Calculations on O'3-MnNaO2 (temperature: 300) with Boltzmann equation in the hybrid HSE06 (remark: without scattering by spins) yield a mean lattice thermal conductivity at 300 K by the Boltzmann equation in HSE06 of 12.53 W/(m K), a lattice thermal conductivity in HSE06 at 300 K in the worst direction of 4.84 W/(m K) and a ratio of the lattice thermal conductivity in HSE06 at 300 K in the best direction to that in the worst of 5.37.
With Boltzmann equation in the hybrid HSE06, we obtain for Al2GaP3 in P3m1 (temperature: 300) a mean lattice thermal conductivity at 300 K by the Boltzmann equation in HSE06 of 53.39 W/(m K), a lattice thermal conductivity in HSE06 at 300 K in the worst direction of 38.55 W/(m K), a ratio of the lattice thermal conductivity in HSE06 at 300 K in the best direction to that in the worst of 1.58, a mean width of the phonons, as a share of their frequency, in HSE06 at 300 K of 0.4 % and a share of the lattice thermal conductivity that is tunnelling between modes at 300 K by the Boltzmann equation in HSE06 of 0.30 %.
With Boltzmann equation in the hybrid HSE06, we obtain for BeZn4S5 in I-4 (temperature: 300) a mean lattice thermal conductivity at 300 K by the Boltzmann equation in HSE06 of 17.86 W/(m K), a lattice thermal conductivity in HSE06 at 300 K in the worst direction of 17.4 W/(m K), a ratio of the best direction's lattice thermal conductivity to the worst's at 300 K by the Boltzmann equation in HSE06 of 1.04, a mean width of the phonons, as a share of their frequency, at 300 K by the Boltzmann equation in HSE06 of 0.90 % and a share of the lattice thermal conductivity that is tunnelling between modes at 300 K by the Boltzmann equation in HSE06 of 1.00 %.
With Boltzmann equation in the hybrid HSE06, we obtain for Cu3K3As2 in R-3m (temperature: 300) a mean lattice thermal conductivity at 300 K by the Boltzmann equation in HSE06 of 0.82 W/(m K), a lattice thermal conductivity in its worst direction at 300 K by the Boltzmann equation in HSE06 of 0.74 W/(m K), a ratio of the best direction's lattice thermal conductivity to the worst's at 300 K by the Boltzmann equation in HSE06 of 1.15, a mean width of the phonons, as a share of their frequency, at 300 K by the Boltzmann equation in HSE06 of 4.80 % and a share of the lattice thermal conductivity that is tunnelling between modes at 300 K by the Boltzmann equation in HSE06 of 17.74 %.
With Boltzmann equation in the hybrid HSE06, we obtain for alpha-AlAsO4 (temperature: 300) a mean lattice thermal conductivity at 300 K by the Boltzmann equation in HSE06 of 3.85 W/(m K), a lattice thermal conductivity in its worst direction at 300 K by the Boltzmann equation in HSE06 of 2.90 W/(m K), a ratio of the best direction's lattice thermal conductivity to the worst's at 300 K by the Boltzmann equation in HSE06 of 1.99, a mean width of the phonons, as a share of their frequency, at 300 K by the Boltzmann equation in HSE06 of 2.34 % and a share of the lattice thermal conductivity that is tunnelling between modes at 300 K by the Boltzmann equation in HSE06 of 12.30 %.
With Boltzmann equation in the hybrid HSE06, we obtain for Mg3SeS2 in P-3m1 (temperature: 300, grain: 20) a mean lattice thermal conductivity at 300 K by the Boltzmann equation in HSE06 of 5.14 W/(m K), a lattice thermal conductivity in its worst direction at 300 K by the Boltzmann equation in HSE06 of 4.69 W/(m K), a ratio of the best direction's lattice thermal conductivity to the worst's at 300 K by the Boltzmann equation in HSE06 of 1.14, a mean width of the phonons, as a share of their frequency, at 300 K by the Boltzmann equation in HSE06 of 2.13 %, a share of the lattice thermal conductivity that is tunnelling between modes at 300 K by the Boltzmann equation in HSE06 of 6.08 % and a mean lattice thermal conductivity in HSE06 at 300 K in grains of 20 nm of 2.86 W/(m K).